Computed values

When a neutral Si antisite on the C site (Si_C) (site 2 of 8) in monoclinic C8 Si7 Ta1 [Cm, #8] (periodic cell with 32 atoms) is calculated with r2SCAN, the average outward displacement of the defect's nearest neighbors is 0.311 Å and the maximum displacement of a host atom from its unrelaxed position is 0.340 Å.